the first transition state in the aqueous cleavage of the Si-C bond of Si(OH)3-CH2Si(OH)3 (a cluster model of SiC or SiCO) by OH⁻, 3 further explicit waters, etchant at 1 mol/L, associative path; at this point: Si-O forms and H transfer by ωB97M-V/SMD//B3LYP-D4 -> Si-C Wiberg bond order (bond to the leaving group) 0.74, intrinsic atomic orbital charge on the central Si 1.78 e, intrinsic atomic orbital charge on the leaving C -1.19 e, Si-O Wiberg bond order (forming bond) 0.38
the intermediate in the aqueous cleavage of the Si-C bond of Si(OSiH3)(OH)2-CH3 (a cluster model of a low-k organosilicate) by HF2⁻, 3 further explicit waters, etchant at 1 mol/L, associative path; at this point: adduct by ωB97M-V/SMD//B3LYP-D4 -> Si-C Wiberg bond order (bond to the leaving group) 0.78, intrinsic atomic orbital charge on the central Si 1.83 e, intrinsic atomic orbital charge on the leaving C -0.93 e, Si-F Wiberg bond order (new bond) 0.50
second transition state in the aqueous cleavage of the Si-C bond of Si(OH)3-CH2NH2 (a cluster model of a low-k film, as made or after a plasma) by F⁻, 3 further explicit waters, etchant at 1 mol/L, associative path; at this point: Si-C breaks and H transfer by ωB97M-V/SMD//B3LYP-D4 -> Si-C Wiberg bond order (bond to the leaving group) 0.17, intrinsic atomic orbital charge on the central Si 1.89 e, intrinsic atomic orbital charge on the leaving C -0.71 e
first transition state in the aqueous cleavage of the Si-C bond of Si(OH)3-CH2SiH3 (a cluster model of SiC or SiCO) by F⁻, no further explicit waters, etchant at 1 mol/L, associative path; at this point: Si-F forms by ωB97M-V/SMD//B3LYP-D4 -> Si-C Wiberg bond order (bond to the leaving group) 0.75, intrinsic atomic orbital charge on the central Si 1.83 e, intrinsic atomic orbital charge on the leaving C -1.13 e, Si-F Wiberg bond order (forming bond) 0.17